{"compound": "hydroxylated α-cristobalite SiO2(101) (single silanols, 4.9 OH/nm²)", "system": "C atom (in C10H25HfN2O; bonded to 3 H and C; one of 5 alike) of the adsorbed product of the step O-Hf(NEtMe)3* + tBuOH → O-Hf(NEtMe)2(OtBu)* + HNEtMe (earlier: Hf(NEtMe)4 binds at O-H and loses NEtMe as HNEtMe), coverage 0.61 per nm²", "method": "r2SCAN ΔSCF on r2SCAN+rVV10 geometries", "remark": "its lab check passed, but had no case like this; the product may have lower forms", "C 1s XPS binding energy referred to the vacuum level of the surface before adsorption and calibrated to a single measured peak [eV]": 289.93}
{"compound": "amorphous InGaZnO4 quenched at 270 K/ps", "system": "O atom (bonded to 2 In and 1 Ga; 2.75 Å from the defect) at interstitial H (charge -1; as H on metal; nearest metals Ga at 1.7 Å, In at 2.0 Å, In at 2.7 Å, Ga at 3.1 Å and Ga at 3.1 Å)", "method": "LAK on r2SCAN geometries", "remark": "such values missed their lab check; a learned potential made the glass; usually not the lowest form at this charge", "¹⁷O quadrupolar coupling constant C_Q [MHz]": 4.58}
{"compound": "free-standing (100) film of 2 cation layers cut from body-centred tetragonal (P42/mnm) ZnO", "system": "indexed on a 5.5 × 5.5 × 3.3 Å cell, bare", "method": "one-shot HSE06 on r2SCAN+rVV10 orbitals and geometries", "remark": "not checked against measurements", "surface formation energy (mean of both faces) [J/m2]": 0.60, "E − E_bulk(wurtzite, P63mc) [meV per cation]": 388.4, "energy of the crystal that it was cut from relative to the bulk wurtzite (P63mc) phase [meV per cation]": 50.7}
{"compound": "elementary step CH3C(N)N* + * → CH3CN* + N* on Co(0001)", "method": "rev-vdW-DF2", "remark": "this method missed its lab check; the program warned about an electronic state", "energy barrier for the surface reaction from the adsorbed initial state [eV]": 0.81}
{"compound": "Co_6 cluster on the clean NiAl(110) surface", "system": "unreacted with the surface", "method": "RPBE", "remark": "the same calculation in r2SCAN+rVV10 missed its lab check", "energy of the heaped or upright form less the flat-lying form [eV]": -0.07}
{"compound": "InMe3 adsorbed on Si0.5Ge0.5(100)-(2×1), with one Cl on each dimer atom", "system": "coverage 0.82 per nm², intact", "method": "rev-vdW-DF2//r2SCAN+rVV10", "remark": "not checked against measurements; partly dissociated, with a bond stretched by over 18%; one random arrangement of the alloy; at best metastable, as a reacted form is lower in r2SCAN+rVV10; a bond of the surface opens", "adsorption energy (negative if bound) [eV]": -0.49}
{"compound": "W", "space_group": "Im-3m", "system": "in tension along [221], other stresses relaxed", "method": "DFT-r2SCAN", "[1-10] lateral strain at a longitudinal tensile strain of 30% [%]": -3.6}
{"compound": "unimolecular decomposition of the free GeH2FCl cation to F + GeH2Cl⁺", "method": "ωB97M-V//ωB97X-D3(BJ)", "remark": "not checked against measurements", "reaction energy for dissociation at 0 K [eV]": 1.83}
{"compound": "La(C5H5)3(cr)", "system": "molecules joined by long bonds, space group P21/c, 8 formula units per primitive cell, hypothetical packing copied from the Ho analogue", "method": "rev-vdW-DF2", "⟨La–C⟩ [Å]": 2.853, "minimum intermolecular C–H distance [Å]": 2.52, "closest intermolecular C···C contact [Å]": 3.29, "closest intermolecular H···H contact [Å]": 2.17, "minimum intermolecular La–C distance [Å]": 2.94}
{"compound": "glassy Ga2O3", "system": "Ga atom (bonded to 5 O; 3.98 Å from the defect) at interstitial H (charge +1; as a hydroxyl; nearest metals Ga at 2.3 Å, Ga at 2.3 Å, Ga at 2.8 Å, Ga at 2.8 Å and Ga at 3.2 Å)", "method": "HSE06 on r2SCAN geometries", "remark": "such values missed their lab check; a learned potential made the glass", "⁷¹Ga quadrupolar coupling constant C_Q [MHz]": 18.7}
{"compound": "L12 scandium trialuminide", "system": "niobium substitutional on aluminum", "method": "RPBE", "remark": "not checked against measurements", "algebraically smallest eigenvalue of P_ij, the elastic dipole tensor (positive if the crystal expands) [eV]": 2.3, "median of the three elastic dipole tensor eigenvalues (positive when the crystal tends to expand) [eV]": 2.3, "maximum eigenvalue of the elastic dipole tensor P_ij (positive = expansive) [eV]": 7.1}
{"compound": "Cl* on Al-terminated γ-TiAl(110)", "method": "rev-vdW-DF2", "closest Cl(ads)–Al(surf) contact [Å]": 2.40}